rev-vdW-DF2 gives the surface reaction cyclo[CH(O)CHCHCHCHCH](ads) → cyclo[CCH(O)CHCHCHCH](ads) + H(ads) on Ru(10-11) a C-H distance in the transition state (breaking bond) of 1.66 Å, a magnitude of the transition state's imaginary frequency (rigid slab) of 858 cm-1, a net Bader charge on the adsorbate in the transition state of -1.09 e and a zero-point correction to the forward barrier of -0.18 eV.

optB88-vdW//rev-vdW-DF2 gives CH3CHI adsorbed on Rh(111) (remark: the same calculation in rev-vdW-DF2 missed its lab check; some starts fell apart, so it may be short-lived) a formation energy (against CH4(g), HI(g) and H2(g)) of 1.96 eV.

transition-state theory on optB88-vdW//r2SCAN+rVV10 predicts that MoCl5 adsorbed on a full inhibitor layer of acetic acid (bound by AcOH + OH* → C2H3O2* + H2O; 3.8 per nm²), less one molecule per cell, on disordered RuO<sub>2</sub> on Ru(0001) with an OH density of 3.8 nm⁻² (ruthenium native-oxide model) (surface cell area 1.57 nm²) (remark: not checked against measurements; its electronic state is in doubt; one patch of a glass that a learned potential made; the reference layer relaxed to a lower form; with estimated vibrations) has a Arrhenius activation energy of molecular desorption (400 °C) of 1.78 eV, a log10 of the rate constant of molecular desorption in s⁻¹ (250 °C) of 1.8, a log10 of the rate constant of molecular desorption in s⁻¹ (400 °C) of 5.6 and a log10 of the rate constant of molecular desorption in s⁻¹ (550 °C) of 8.1.

ωB97M-V without VV10//ωB97X-D3(BJ) predicts that gaseous SnCl3(NEt2) (name: trichloro(diethylamido)tin) (remark: not checked against measurements) has a mean static electronic polarizability of 20.2 Å³.